First-principles data

Calculations on the gas-phase reaction BCl(NMe2)2 → B(NMe2)2 + Cl with a collision-limit estimate on ωB97M(2)//PBE0-D3(BJ) (remark: not checked against measurements) yield a log10 of an upper bound on the high-pressure rate constant in s⁻¹ (200 °C) of -38.9, a log10 of an upper bound on the high-pressure rate constant in s⁻¹ (300 °C) of -29.1 and a log10 of an upper bound on the high-pressure rate constant in s⁻¹ (400 °C) of -22.2.
Calculations on Mo(CO)6 adsorbed on a full inhibitor layer of (dimethylamino)trimethylsilane (bound by SiMe3(NMe2) + H* → SiC3H9* + C2H7N; 2.7 per nm²) on amorphous Al2O3 with 7.2 OH/nm² (simulation cell cross-section 1.11 nm²) with transition-state theory on optB88-vdW//r²SCAN+rVV10 (remark: not checked against measurements; one patch of a glass that a learned potential made; the slab has a lower form; with estimated vibrations) yield a Arrhenius activation energy of molecular desorption (250 °C) of 0.71 eV, a log10 of the rate constant of molecular desorption in s⁻¹ (150 °C) of 7.9, a log10 of the rate constant of molecular desorption in s⁻¹ (250 °C) of 9.6 and a log10 of the rate constant of molecular desorption in s⁻¹ (350 °C) of 10.6.
With HSE06 (relaxed in HSE06) + transition-state theory with r²SCAN prefactors, we obtain for oxygen vacancy in amorphous In–Ga–O (In:Ga = 3:1) (mean of the samples) (remark: a learned potential made the glass; not checked against measurements) an activation energy of the defect's diffusivity (charge +2, 100 to 400 °C) of 1.43 eV.
With PBEsol ΔSCF on HSE06 geometries, we obtain for an O atom (bonded to 1 Si at 1.60 Å and 1 Hf at 1.96 Å with an angle of 131°; 5.5 Å from the defect's centre; 0.6 Å into the amorphous SiO2 from the interface) at interstitial H (charge -1; 0.8 Å into the amorphous SiO2 from the interface) in a stack of monoclinic HfO2(001)/amorphous SiO2 stack (remark: atoms' shifts narrowly missed their lab check; one small model of the interface; includes this model's interface dipole) a core-level O 1s binding-energy shift (relative to the mean line inside the monoclinic HfO2 without the defect) of -0.29 eV, an initial-state part of the O 1s shift (relative to the mean line inside the monoclinic HfO2 without the defect) of -1.05 eV and a final-state (screening) part of the O 1s shift (relative to the mean line inside the monoclinic HfO2 without the defect) of 0.76 eV.
With rev-vdW-DF2, we obtain for an ordered monolayer of the phosphonic acid C6H7O3P (R-PO(OH)2 → RPO3H* + ½ H2, R = phenyl) on bare TiN(100) (3.2 molecules per nm², 2 per cell) (remark: this kind of calculation missed its lab check; such tilts were far too large) a mean tilt of the tails from the surface normal of 39 degrees.
With r²SCAN-D4//ωB97X-D3(BJ), we obtain for the gas-phase dissociation CoHF2 → CoHF + F (remark: not checked against measurements) a bond dissociation energy at 0 K of 4.20 eV.
With HSE06, we obtain for Mg incorporated on the Si sublattice in 4H-SiC [P63mc, no. 186] (4H polytype, charge +1, spin 3/2, on the quasi-cubic site of Si, about C3v symmetry, nucleus: C with 4 Si at 1.88 to 1.90 Å, 2.91 Å from the atom with the most spin, mean of 6 alike) a principal ¹³C hyperfine value (smallest in size) of 1.06 MHz, a principal ¹³C hyperfine value (middle in size) of 1.25 MHz, a principal ¹³C hyperfine value (largest in size) of 8.15 MHz and a core-polarization part of the isotropic ¹³C hyperfine coupling of -2.70 MHz.
With transition-state theory with Eckart tunneling on ωB97M-V//ωB97X-D3(BJ), we obtain for the gas-phase reaction Zn(C2H5)2 + HCOOH → Zn(C2H5)(HCOO) + C2H6 (remark: this method missed its lab check on rates) a log10 of the rate constant in cm³ molecule⁻¹ s⁻¹ (100 °C, high-pressure limit) of -14.8, a log10 of the rate constant in cm³ molecule⁻¹ s⁻¹ (200 °C, high-pressure limit) of -14.8, a log10 of the rate constant in cm³ molecule⁻¹ s⁻¹ (300 °C, high-pressure limit) of -14.8 and a log10 of the rate constant in cm³ molecule⁻¹ s⁻¹ (400 °C, high-pressure limit) of -14.7.
When Ru (hcp, P63/mmc) is measured, the work function is 4.52 eV (photoelectric). Calculations on a (40-43) slab of Ru [P63/mmc, no. 194] (non-reconstructed, misoriented from (10-11), terraces capped by a narrowly spaced plane pair, energetically preferred edge termination at the PBEsol level, its lowest-coordination site being Ru with 8 nearest neighbors) with RPBE on rescaled PBEsol geometries (remark: not checked against measurements) yield a work function of 4.7 eV.
Calculations on the reaction C4H10O3P* + H2O → BuPO3H2 + OH* at a full inhibitor layer of butylphosphonic acid (bound by BuPO3H2 + OH* → PC4H10O3* + H2O; 3.3 per nm²) on amorphous HfO2 with 6.7 OH/nm² (lateral cell area 1.19 nm², under 10 Pa of gas) with transition-state theory on ωB97M-V//r²SCAN+rVV10 (remark: r2SCAN+rVV10 missed its lab check on layers' densities and losses; includes a rearrangement of the surface; one patch of a glass that a learned potential made; the saddle may be that of another motion) yield a Arrhenius activation energy of the reaction from the adsorbed state (250 °C) of 0.89 eV and a log10 of the rate constant of the reaction from the adsorbed state in s⁻¹ (250 °C) of 5.5.
With HSE06, we obtain for a single Mo-for-N substitution at an inner site of unsupported monolayer MoSi2N4 (remark: such values missed their lab check) a transition level above valence band (-1/-2) of 2.77 eV, a transition level below conduction band (-1/-2) of -0.49 eV and a transition level relative to the vacuum level (-1/-2) of -3.02 eV.
With ωB97M-V/SMD//B3LYP-D4, we obtain for the aqueous oxidation of the Si-C bond of Si(OSiH3)3-CH3 (a cluster model of a low-k organosilicate) by peracetic acid (3 further explicit waters, etchant at 1 mol/L, multistep oxidation) (remark: this method missed its lab check; probably too high, as this functional overestimates saddles with a long O-O bond) a Gibbs energy barrier at 25 °C (largest rise from the reactants or any minimum reached first) of 169.8 kJ/mol, a log10 of the Eyring rate per bond in s⁻¹ (25 °C, 1 mol/L of etchant) of -17.0 and a log10 of the second-order Eyring rate constant per bond in L mol⁻¹ s⁻¹ (25 °C, dilute limit) of -17.0.
With LDA, we obtain for wurtzite GaN with Sc on 20.8% of the cation sites (stress-free, one quasi-random Ga38Sc10N48 cell, single domain) (remark: the same calculation in r2SCAN+rVV10 missed its lab check) a piezoelectric constant d33 of 7.2 pm/V, a piezoelectric constant d31 of -3.1 pm/V, a piezoelectric constant d15 of -3.9 pm/V and a piezoelectric constant d33,f of a clamped film (along c) of 4.65 pm/V.
Calculations on the aqueous cleavage of the Si-O bond of Si(CH3)2-O in the ring Si(CH3)2O(SiH2O)2 (a cluster model of a low-k organosilicate) by water (3 further explicit waters, in pure water, direct path with no adduct) with ωB97M-V/SMD//B3LYP-D4 (remark: this method missed its lab check) yield a Gibbs energy barrier at 25 °C (largest rise from the reactants or any minimum reached first) of 131.5 kJ/mol and a log10 of the Eyring rate per bond in s⁻¹ (25 °C, in pure water) of -10.2.
With r²SCAN+rVV10, we obtain for titanium cluster containing 2 atoms, supported on molybdenum(110) (lowest-energy flat-lying configuration) a shortest Ti-Ti distance within the cluster of 2.98 Å, a shortest distance to a surface Mo atom of 2.49 Å, a net Bader charge on the cluster of 1.39 e, a net Hirshfeld spin moment on the cluster of 0.0 μB and an adhesion energy against the free cluster frozen in this shape (positive if bound) of 8.64 eV.
With PBEsol, we obtain for RhAl [Pm-3m] (remark: not checked against measurements) a Schottky defect formation energy per formula unit (defects far apart) of 1.87 eV, an antisite pair formation energy (defects far apart) of 5.38 eV, a Rh Frenkel pair formation energy (defects far apart) of 8.10 eV and a Al Frenkel pair formation energy (defects far apart) of 8.73 eV.
With r2SCAN, we obtain for an O vacancy near the interface of Al2O3 on 4H-SiC(0001) (5.3 Å into the amorphous Al2O3 from interface 2, the C face, (000-1), of 4H-SiC against Al2O3, at a site bonded to 3 Al, Fermi level at the VBM of 4H-SiC, against O2 molecules) (remark: one site in one model; not converged with the cell's size; not checked against measurements) a formation energy (charge 0) of 6.75 eV.
Calculations on the gas-phase dissociative electron attachment e⁻ + PtMe(cod) → PtMe⁻ + cod (cod: 1,5-cyclooctadiene) with ωB97M-V//ωB97X-D3(BJ) (remark: not checked against measurements) yield a thermochemical threshold energy at 0 K of 0.82 eV.
With a collision-limit estimate on PBE0-D3(BJ), we obtain for the gas-phase reaction GaMe2(dmp) → GaMe2 + dmp (dmp: 3-dimethylaminopropyl) (remark: not checked against measurements) a log10 of an upper bound on the high-pressure rate constant in s⁻¹ (200 °C) of -18.4, a log10 of an upper bound on the high-pressure rate constant in s⁻¹ (300 °C) of -11.5 and a log10 of an upper bound on the high-pressure rate constant in s⁻¹ (400 °C) of -6.7.
Calculations on Zn(iPr-amd) adsorbed on Cu(111) (iPr-amd: N,N'-diisopropylacetamidinate) with r²SCAN+rVV10//rev-vdW-DF2 (remark: the same calculation in rev-vdW-DF2 missed its lab check) yield a formation energy (against Zn(s), CH4(g), NH3(g) and H2(g)) of 6.32 eV.
Calculations on F incorporated on the P sublattice in GaP (relaxed off-site F configuration, +2 charge state) with PBEsol yield an on-site force constant of F (softest direction) of 1.6 eV/Å², an on-site force constant of F (intermediate direction) of 3.0 eV/Å² and an on-site force constant of F (stiffest direction) of 4.8 eV/Å².
With rev-vdW-DF2, we obtain for the reaction CH3CH(CH3)NCHCNCH(CH3)CH3* → CH3CH(CH3)NCHCNC(CH3)CH3* + H* on Si-terminated NiSi2(111) (remark: not checked against measurements) a reaction energy (each species adsorbed separately) of 0.33 eV.
With PBEsol, we obtain for wurtzite GaN with Ge on 18.8% of the cation sites and compensating vacancies on 6.25% of the cation sites (stress-free, one quasi-random Ga36Ge9N48 cell) (remark: not checked against measurements) a lattice constant a of 3.174 Å and a lattice constant c of 5.172 Å.
With ωB97X-D3(BJ), we obtain for gaseous In(vinyl)⁻ (doublet, anion of: vinylindium) a In-C distance (center to ligand) of 2.271 Å.
With PBEsol ΔSCF on r²SCAN geometries, we obtain for the mean line of the regular Ti atoms inside the electrode in a stack of Ti3AlC(001)/amorphous HfO2/Ti3AlC(001) (remark: one small model of the interface) a core-level Ti 2p3/2 binding energy (from the Fermi level, calibrated to one measured line) of 454.62 eV.
Calculations on HfCl4 adsorbed on a full inhibitor layer of (dimethylamino)trimethylsilane (bound by SiMe3(NMe2) + H* → SiC3H9* + C2H7N; 3.4 per nm²), less one molecule per cell, on amorphous TiO2 with 4.1 OH/nm² (simulation cell cross-section 1.46 nm²) with transition-state theory on ωB97M-V//r²SCAN+rVV10 (remark: not checked against measurements; one patch of a glass that a learned potential made; with estimated vibrations) yield a Arrhenius activation energy of molecular desorption (250 °C) of 1.97 eV, a log10 of the rate constant of molecular desorption in s⁻¹ (150 °C) of -5.0, a log10 of the rate constant of molecular desorption in s⁻¹ (250 °C) of -0.5 and a log10 of the rate constant of molecular desorption in s⁻¹ (350 °C) of 2.5.
With transition-state theory on r²SCAN+rVV10, we obtain for the reaction N-H* + Mo(NMe2)4 → N-Mo(NMe2)3* + HNMe2 (Mo(NMe2)4 = tetrakis(dimethylamido)molybdenum) at a full inhibitor layer of acetic acid (bound by AcOH + NH2* → C2H3O2* + NH3; 4.3 per nm²) on NH2/NH-terminated amorphous Si3N4 (4.3 NH2/nm², 4.3 NH/nm²) (lateral cell area 1.16 nm², under 10 Pa of gas) (remark: not checked against measurements; its edge-sharing tetrahedra may be unusually reactive; one patch of a glass that a learned potential made; the slab has a lower form; with estimated vibrations) a Arrhenius activation energy of the reaction from the adsorbed state (250 °C) of 1.77 eV, a log10 of the prefactor of the reaction from the adsorbed state in s⁻¹ (250 °C) of 12.0, a log10 of the rate constant of the reaction from the adsorbed state in s⁻¹ (250 °C) of -5.1 and a log10 of the reaction probability per collision (250 °C) of -18.1.
With binary-encounter-Bethe (BEB) theory on Hartree-Fock orbitals with an ωB97M-V threshold, we obtain for gaseous Si(SiH3) (name: (silyl)silicon) (remark: not checked against measurements) a total electron-impact ionization cross section at 8 eV of 0.0842 Å², a total electron-impact ionization cross section at 10 eV of 0.697 Å², a total electron-impact ionization cross section at 12 eV of 1.57 Å², a total electron-impact ionization cross section at 15 eV of 2.96 Å², a total electron-impact ionization cross section at 20 eV of 5.20 Å² and a total electron-impact ionization cross section at 30 eV of 7.78 Å².
With HSE06 on r²SCAN geometries, we obtain for an In atom (bonded to 6 O; 2.87 Å from the defect) at interstitial H (charge +1; as a hydroxyl; nearest metals In at 2.6 Å, Ga at 2.6 Å, In at 2.7 Å, Ga at 2.8 Å and In at 2.8 Å) in amorphous In-Ga-Zn oxide (In:Ga:Zn = 2:1:1) (remark: such values missed their lab check, which had only other elements; a learned potential made the glass) a quadrupole coupling C_Q of ¹¹⁵In of -389 MHz.
Calculations on SiClI3(ads) → SiClI2(ads) + I(ads) on Si-terminated tetragonal MoSi2(112) with rev-vdW-DF2 (remark: this method missed its lab check; the saddle is mainly another motion than the bond's breaking; further bonds break past the saddle) yield an energy of the transition state relative to the gas-phase reactant of -1.89 eV.
Calculations on the gas-phase reaction AlMe2(OiPr) + H2O → AlMe(OH)(OiPr) + CH4 with transition-state theory on PBE0-D3(BJ) (remark: not checked against measurements; the reactants first form a complex; the barrier from the reactants' complex may be much higher) yield a log10 of the rate per molecule in s⁻¹ under 100 Pa of the co-reactant (200 °C) of 3.6, a log10 of the rate per molecule in s⁻¹ under 100 Pa of the co-reactant (300 °C) of 3.4 and a log10 of the rate per molecule in s⁻¹ under 100 Pa of the co-reactant (400 °C) of 3.3.
Calculations on the reaction O-H* + MoF6 → O-MoF5* + HF at a full inhibitor layer of (dimethylamino)trimethylsilane (bound by SiMe3(NMe2) + H* → SiC3H9* + C2H7N; 2.8 per nm²) on amorphous SiO2 with 4.1 OH/nm² (simulation cell cross-section 1.45 nm²) with optB88-vdW//r²SCAN+rVV10 (remark: not checked against measurements; one patch of a glass that a learned potential made; the slab has a lower form) yield a transition-state energy (relative to the separated reactants) of 1.48 eV, an activation barrier (from the adsorbed state) of 1.93 eV, a reaction energy (from the separated reactants to the adsorbed products) of 0.35 eV and a reaction energy (from the separated reactants to the separated products) of 0.74 eV.